Calculated properties

| compound | space group | case | method | remark | result | measured |
|---|---|---|---|---|---|---|
| AlGaS₃ | R32 | - | MACE-MPA-0 (machine-learned potential) | - | lowest optical phonon at the zone centre (negative if imaginary) 75.61 cm⁻¹ | - |
| Ga2CS | P3m1 | +3.6% biaxial strain in the (10-10) plane, other dimensions held | PET-MAD-S 1.6 (machine-learned potential) | - | lowest optical phonon at the zone centre (negative if imaginary) 109.6 cm⁻¹ | - |
| beta-tridymite SiO2 | P63/mmc | +1.6% uniaxial strain along [0001], other dimensions held | PET-OMAD-S (machine-learned potential) | - | lowest optical phonon at the zone centre (negative if imaginary) -58.13 cm⁻¹ | - |
| ordered GaP₀.₅As₀.₅ | P3m1 | +0.8% biaxial strain in the (0001) plane | DFT (PBEsol) | - | lowest optical phonon at the zone centre (negative if imaginary) 64.19 cm⁻¹ | - |
| HfAg3 | P63/mmc | - | DFT (PBEsol) | - | lowest optical phonon at the zone centre (negative if imaginary) 17.90 cm⁻¹ | - |
| Cd₃In | Pm-3m | - | DFT (LDA) | - | lowest optical phonon at the zone centre (negative if imaginary) 72.47 cm⁻¹ | - |
| LaNbO₄ | P-4m2 | - | DFT (r2SCAN) | - | lowest optical phonon at the zone centre (negative if imaginary) -238.6 cm⁻¹ | - |
| InSc₄AlSb₆ | Cm | - | PET-OMAD-S (machine-learned potential) | - | lowest optical phonon at the zone centre (negative if imaginary) 19.52 cm⁻¹ | - |
| GaBP2 | R3m | - | DFT (PBE) | - | lowest optical phonon at the zone centre (negative if imaginary) 72.66 cm⁻¹ | - |
| ordered Si₀.₅Ge₀.₂₅Sn₀.₂₅ | R3m | +2.4% uniaxial strain along [1-100] | PET-MAD-S 1.6 (machine-learned potential) | - | lowest optical phonon at the zone centre (negative if imaginary) 64.02 cm⁻¹ | - |
| A-type Y₂O₃ | - | +4.5% shear strain between [11-20] and [0001] | DFT (PBEsol) | - | lowest optical phonon at the zone centre (negative if imaginary) 138.7 cm⁻¹; mean electronic relative permittivity 4.505 | unstrained Y2O3 (Ia-3): electronic permittivity = 3.7 (square of refractive index) |
| ordered Ge₀.₇₅Si₀.₂₅O₂ | Cmmm | +1.5% biaxial strain in the (100) plane, other dimensions held | DFT (PBE) | - | lowest optical phonon at the zone centre (negative if imaginary) 172.7 cm⁻¹; mean electronic relative permittivity 4.415; long-wavelength refractive index (mean over directions) 2.101 | - |
| Tl₂TeCl₆ | Fm-3m | +1% uniaxial strain along [001] | DFT (LDA) | - | lowest optical phonon at the zone centre (negative if imaginary) -48.27 cm⁻¹ | - |
| Mo₃RuPt₂Si₃ | P3m1 | - | PET-OMat-S (machine-learned potential) | - | lowest optical phonon at the zone centre (negative if imaginary) 40.17 cm⁻¹ | - |
| HfZr2O6 | C2 | - | DFT (PBEsol) | - | lowest optical phonon at the zone centre (negative if imaginary) 23.21 cm⁻¹; mean electronic relative permittivity 2.798; long-wavelength refractive index (mean over directions) 1.673 | - |
| Co₃IrSi₄ | R3 | - | MACE-MPA-0 (machine-learned potential) | - | lowest optical phonon at the zone centre (negative if imaginary) 122.9 cm⁻¹ | - |
| HfSiO₄ | Cmmm | - | BLYP | - | lowest optical phonon at the zone centre (negative if imaginary) 148.7 cm⁻¹ | - |
| Ag₂GaAlS₄ | I-4 | - | DFT (PBEsol) | - | lowest optical phonon at the zone centre (negative if imaginary) 35.12 cm⁻¹; mean electronic relative permittivity 6.780 | - |
| PbSi₄C₅ | P3m1 | - | DFT (PBEsol) | - | lowest optical phonon at the zone centre (negative if imaginary) 78.63 cm⁻¹ | - |
| PbBeS2 | P3m1 | - | MACE-MPA-0 (machine-learned potential) | doubtful: it relaxed to a cell whose proportions differ from the given one's by over 8% | lowest optical phonon at the zone centre (negative if imaginary) 58.76 cm⁻¹ | - |
| Hf₂CoRu₃Si₄ | C222 | - | PET-OMat-S (machine-learned potential) | - | lowest optical phonon at the zone centre (negative if imaginary) 55.71 cm⁻¹ | - |
| ZrSi₃C₂Ge₂ | P3m1 | - | MACE-MPA-0 (machine-learned potential) | - | lowest optical phonon at the zone centre (negative if imaginary) 33.59 cm⁻¹ | - |
| CdZnSSe | Pmm2 | +0.8% uniaxial strain along [001] | PET-MAD-S 1.6 (machine-learned potential) | - | lowest optical phonon at the zone centre (negative if imaginary) 62.24 cm⁻¹ | - |
| TiF₂Br₂ | Cmmm | -0.8% biaxial strain in the (010) plane | PBE+D3(BJ) | - | lowest optical phonon at the zone centre (negative if imaginary) 54.75 cm⁻¹ | - |
| TiCo₆Pb₃Si₃ | P3m1 | - | PET-OMat-S (machine-learned potential) | - | lowest optical phonon at the zone centre (negative if imaginary) -113.3 cm⁻¹ | - |
| In4SbAs2P | P-42m | - | DFT (PBE) | - | lowest optical phonon at the zone centre (negative if imaginary) 48.11 cm⁻¹ | - |
| ordered Ge₀.₈₇₅Si₀.₁₂₅ | P3m1 | -2.25% uniaxial strain along [11-20], other dimensions held | DFT (PBEsol) | - | lowest optical phonon at the zone centre (negative if imaginary) 47.07 cm⁻¹ | - |
| Sc₄BN₅ | C2/m | - | DFT (PBEsol) | - | lowest optical phonon at the zone centre (negative if imaginary) -602.5 cm⁻¹ | - |
| wurtzite InN | P6₃mc | - | MACE-MPA-0 (machine-learned potential) | - | lowest optical phonon at the zone centre (negative if imaginary) 91.06 cm⁻¹ | - |
| InAlO₃ | R3m | -1% biaxial strain in the (11-20) plane | DFT (PBEsol) | - | lowest optical phonon at the zone centre (negative if imaginary) 181.8 cm⁻¹; mean electronic relative permittivity 3.989; long-wavelength refractive index (mean over directions) 1.997 | - |
| NbSi2C3 | P3m1 | - | SevenNet-0 (machine-learned potential) | - | lowest optical phonon at the zone centre (negative if imaginary) 63.37 cm⁻¹ | - |
| K₄CdP₂ | R-3m | -0.8% uniaxial strain along [11-20] | DFT (PBEsol) | - | lowest optical phonon at the zone centre (negative if imaginary) 52.40 cm⁻¹ | - |